{"formula": "silicon tetrafluoride", "sg": "#217", "xc": "AFQMC", "cohesive energy E_c [eV per atom]": 5.040}
{"formula": "CFN", "sg": "#44", "xc": "AFQMC", "cohesive energy E_c [eV per atom]": 4.473}
{"formula": "CS2", "sg": "P42/mnm", "xc": "AFQMC", "cohesive energy E_c [eV per atom]": 4.181}
{"formula": "SnSSe", "sg": "#46", "case": "Ima2 order with 71% unlike pairs", "xc": "AFQMC", "cohesive energy E_c [eV per atom]": 3.365}
{"formula": "Mg3N2", "sg": "P-3m1", "xc": "AFQMC", "cohesive energy E_c [eV per atom]": 3.680, "experiment": "Mg3N2 (Ia-3): cohesive energy 442.96 kcal/mol (enthalpy of atomisation at 298.15 K)"}